First-principles data

- amorphous InGaZnO4 generated with a cooling rate of 270 K/ps, In atom (bonded to 6 O at 2.07 to 2.35 Å), pristine structure from quench run 6: r²SCAN with semicore states (remark: such values missed their lab check, which had only other elements; a learned potential made the glass) ¹¹⁵In nuclear quadrupole coupling constant (C_Q) 306 MHz
- α-quartz silica, C-for-Si substitution neighboring the H interstitial, charge 0, spin 1/2, about C1 symmetry, nucleus: Si with 4 O at 1.60 to 1.65 Å, 2.67 Å from the atom with the most spin: PBEsol on HSE06 geometries (remark: this charge is never the stable one; the isotropic part lacks core polarization) ²⁹Si isotropic hyperfine coupling constant -16.5 MHz, silicon-29 dipolar hyperfine coupling constant (A∥ − A_iso)/2 -2.01 MHz